1. short-circuited capacitor of tetragonal P4mm PbTiO3 (001) between a SrO-terminated SrRuO3(001) bottom electrode and a SrO-terminated SrMoO3(001) top electrode, 17 cation planes thick, ending in TiO2, cubic perovskite SrRuO3 and cubic perovskite SrMoO3 strained to fit the film, abrupt single-domain model, polarized away from the top interface, reached by spontaneous reversal from the opposite polarity: PBEsol on r2SCAN+rVV10 geometries (remark: not checked against measurements; carriers spilled into the film in r2SCAN+rVV10, so barriers and fields reflect a pinned band edge, not the interface) out-of-plane internal field E_int in the film (positive if parallel to the polarization) -2.8 MV/cm
2. CpRh(COD)* -> CpRh(cyclo[CH2CH2CHCHCH2CHCHCH])* + H* on rhodium(100), cod: 1,5-cyclooctadiene: RPBE//rev-vdW-DF2 (remark: this method puts whole depositions too far uphill; an adsorbate's ring lies on the surface, and has nearly left its metal) ΔrE for separately adsorbed species -0.23 eV
3. β-Ga2O3 (space group C2/m), Li on Ga's site next to Ti on Ga's site, charge +1, spin 1, on the Ga site with 4 O at a mean 1.84 Å and the Ga site with 6 O at a mean 2.00 Å, about C1 symmetry, nucleus: O with 3 Ga at 1.85 to 2.01 Å, 2.48 Å from the atom with the most spin: r2SCAN on HSE06 geometries ¹⁷O nuclear quadrupole coupling e²Qq/h 2.54 MHz, atomic spin population (Voronoi partitioning) 0.172 electrons
4. silver diffusion along the CSL heterointerface of Cu(111) and Ta-terminated TaN(0001) in the WC structure, lattices matched 4:3 by surface cells, in-plane rotation 30°, TaN lattice strained to fit by -0.6% and -0.6%: PBEsol (remark: the same calculation in r2SCAN missed its lab check; an idealized interface) E_seg relative to the most stable bulk Cu site (negative = bound) -0.03 eV